zinc-blende AlP by PBE+D3(BJ) → bulk modulus 89 GPa; vs experiment: bulk modulus 95 GPa
tetragonal Al2NP (P-4m2), at the lattice parameters of Ga2NP by MACE-MPA-0 (machine-learned potential) → bulk modulus 84 GPa